formula & symmetry & method & G$_{VRH}$ [GPa] & VRH-averaged elastic modulus E [GPa] & highest phonon frequency at q = 0 for the cell used in the calculation [cm⁻¹] & formation energy referenced to the I4/mmm phases of SrPd$_2$Ge$_2$ and SrAu$_2$Ge$_2$ [meV/atom] & VRH Poisson's ratio & polycrystalline longitudinal sound velocity [km s⁻¹] \\
\hline
AuGe$_4$Pd$_3$Sr$_2$ & C222, no. 21 & PET-MAD-S 1.6 (machine-learned potential) & 30.73 & 81.48 & 191.3 & -0.694 & 0.326 & 3.834 \\